| formula | space group | case | method | remark | result |
|---|---|---|---|---|---|
| PbCs2F2Br4 | C2/m | - | PBEsol | - | E_form -1.6 eV atom⁻¹ |
| C2Cl4N3P | Cmcm | under biaxial strain of +1% in the (001) plane | HSE06+D3 | doubtful | conduction-band effective mass 4.81 m_0 |
| C2N2Se3 | Pnma | at p = 2 GPa | HSE06+D3(BJ) | - | conduction-band effective mass 0.63 m_0 |
| GaPtMo | Cmmm | - | SevenNet-l3i5 (machine-learned potential) | - | E_form -0.2 eV atom⁻¹ |
| Nb5Fe4Au | P4/mmm | - | PBEsol | - | mass per unit volume 10.10 g/cm^3; average nearest-neighbor distance ⟨d_NN⟩ 2.631 angstrom; a 2.962 angstrom; c-axis length 16.58 angstrom; first-shell ⟨d⟩ at the Nb site 2.614 angstrom |
| Ti3Co5 | Cmmm | +1% uniaxial strain along [001], other dimensions held | r2SCAN | - | net magnetization 0.3 μ_B/atom |
| ordered Cs2Mg0.5Cd0.5Si | C2/m | - | r2SCAN | - | E_form 0.0 eV atom⁻¹ |
| Pd2Ta | Immm | - | PBEsol+SOC | - | DOS near E_F (about ±0.2 eV) 0.593 states/eV per atom |
| BiSn3InCu3 | Pmm2 | at p = 4.5 GPa | r2SCAN | - | V/N 21 A^3/atom |
| SnZnGe2O6 | R3 | R3 order with 29% unlike pairs | GAM | doubtful: it includes the strain energy of another functional's geometry | configurational energy relative to the ordered R3 structure containing 100% unlike pairs -64.36 meV atom⁻¹ |
| W2MoSe6 | P-6m2 | +1.5% biaxial strain in the (0001) plane | SCAN | - | hole effective mass (harmonic mean over directions) 0.895 m_0 |
| Mn8C | Fm-3m | - | HSE06 | - | calculated band gap 0.0 eV |
| GaRhLi2 | F-43m | under biaxial strain of +1.2% in the (001) plane | N12 | - | softest optical mode frequency at q = 0 (negative if unstable) 192.3 1/cm |
| C4H8N2O4 | C2/m | - | LDA | doubtful | hole effective mass (harmonic mean over directions) 5.388 m_0 |
| La4SbSe2S | Fmmm | - | SevenNet-l3i5 (machine-learned potential) | - | V/N 29 A^3/atom |
| Ag2MoTe4 | I-42m | - | M05-2X | - | calculated direct gap E_g,dir 2.943 eV |